{"compound": "triclinic AgZnGaTe3", "space_group": "P1, triclinic", "method": "hybrid DFT (HSE06)", "cell volume per atom [Å3/atom]": 30.3}
{"compound": "monoclinic PtIn5", "space_group": "P21/m, monoclinic", "method": "PET-OMat-S (machine-learned potential)", "cell volume per atom [Å3/atom]": 24.6}
{"compound": "AlGaTiO5", "space_group": "Cmc21", "method": "MACE-MPA-0 (machine-learned potential)", "cell volume per atom [Å3/atom]": 11.0}
{"compound": "tetragonal MgSc3Pd2", "space_group": "P4/mmm, tetragonal", "method": "r2SCAN+D3(BJ)-ATM", "cell volume per atom [Å3/atom]": 19.2}
{"compound": "orthorhombic Co7CuAg2", "space_group": "Amm2, orthorhombic", "method": "DFT (r2SCAN)", "cell volume per atom [Å3/atom]": 12.6}
{"compound": "Mg4Hg6Te5S3Se2", "space_group": "C2", "method": "DFT (PBEsol)", "cell volume per atom [Å3/atom]": 29.6}
{"compound": "monoclinic Ta3Mo", "space_group": "C2/m, monoclinic", "method": "PET-MAD-S 1.6 (machine-learned potential)", "cell volume per atom [Å3/atom]": 17.5}
{"compound": "monoclinic LiCd2GaSeS3", "space_group": "Cm, monoclinic", "method": "r2SCAN-L", "cell volume per atom [Å3/atom]": 23.5}
{"compound": "tetragonal Zr3RuLi2", "space_group": "P4/mmm, tetragonal", "method": "r2SCAN+SOC", "cell volume per atom [Å3/atom]": 18.3}
{"compound": "triclinic ordered Si2Se0.5S0.5", "space_group": "P-1, triclinic", "method": "r2SCAN+rVV10", "cell volume per atom [Å3/atom]": 22.1}
{"compound": "tetragonal Sr2Ca3Bi2O2", "space_group": "P-4m2, tetragonal", "method": "MS0", "cell volume per atom [Å3/atom]": 26.5}
{"compound": "monoclinic InGa2As3", "space_group": "C2, monoclinic", "method": "DFT (PBEsol)", "cell volume per atom [Å3/atom]": 24.4}
{"compound": "tetragonal V5CuSi2", "space_group": "P-4m2, tetragonal", "method": "PET-OMat-S (machine-learned potential)", "cell volume per atom [Å3/atom]": 12.9}
{"compound": "trigonal Co4PdNi", "space_group": "P3m1, trigonal", "method": "DFT (r2SCAN)", "cell volume per atom [Å3/atom]": 11.5}
{"compound": "hexagonal Mg4IrPdIn2", "space_group": "P-6m2, hexagonal", "method": "DFT (r2SCAN)", "cell volume per atom [Å3/atom]": 19.5}
{"compound": "monoclinic HfS2", "space_group": "C2/m, monoclinic", "method": "HSE06+D3(BJ)", "cell volume per atom [Å3/atom]": 21.5}
{"compound": "tetragonal CdInGaGeN4", "space_group": "I-4, tetragonal", "method": "hybrid DFT (HSE06)", "cell volume per atom [Å3/atom]": 13.2}
{"compound": "Nb4ReMo", "space_group": "P2/m", "method": "DFT (r2SCAN)", "cell volume per atom [Å3/atom]": 16.9}
{"compound": "LaIBr", "space_group": "P21/m", "method": "r2SCAN+D3(BJ)", "cell volume per atom [Å3/atom]": 37.1}
{"compound": "Co3PtNi3", "space_group": "P63/m", "method": "CHGNet 0.3.0 (machine-learned potential)", "cell volume per atom [Å3/atom]": 11.6}
{"compound": "BaSrAgBi", "space_group": "F-43m", "method": "DFT (r2SCAN)", "cell volume per atom [Å3/atom]": 34.9}
{"compound": "orthorhombic Ga2Al3PAs4", "space_group": "Imm2, orthorhombic", "method": "MACE-MPA-0 (machine-learned potential)", "cell volume per atom [Å3/atom]": 22.9}
{"compound": "tetragonal BeAg2SnTe4", "space_group": "I-4, tetragonal", "method": "BEEF-vdW", "cell volume per atom [Å3/atom]": 31.8}
{"compound": "monoclinic Hf2TiSnS8", "space_group": "P2/m, monoclinic", "method": "r2SCAN+D3(BJ)", "cell volume per atom [Å3/atom]": 21.8}
{"compound": "orthorhombic HfMoSi", "space_group": "Pnma, orthorhombic", "method": "SevenNet-l3i5 (machine-learned potential)", "cell volume per atom [Å3/atom]": 16.7}
{"compound": "tetragonal IrRhCo2Al4", "space_group": "P4/mmm, tetragonal", "method": "DFT (PBEsol)", "cell volume per atom [Å3/atom]": 12.4}
{"compound": "cubic MnCoPtAl", "space_group": "F-43m, cubic", "method": "DFT (PBEsol)", "cell volume per atom [Å3/atom]": 12.9}
{"compound": "orthorhombic NbRhAs", "space_group": "Pnma, orthorhombic", "method": "DFT (PBEsol)", "cell volume per atom [Å3/atom]": 15.1}
{"compound": "trigonal Y9Al3S2O", "space_group": "P-3m1, trigonal", "method": "hybrid DFT (HSE06)", "cell volume per atom [Å3/atom]": 24.6}
{"compound": "monoclinic Sc2Zr2SeS5", "space_group": "Pm, monoclinic", "method": "DFT (PBEsol)", "cell volume per atom [Å3/atom]": 21.4}
{"compound": "tetragonal FePt2", "space_group": "I4/mmm, tetragonal", "method": "MACE-MPA-0 (machine-learned potential)", "cell volume per atom [Å3/atom]": 14.6}
{"compound": "tetragonal W2Cr4GeSi", "space_group": "P4/mmm, tetragonal", "method": "DFT (r2SCAN)", "cell volume per atom [Å3/atom]": 13.2}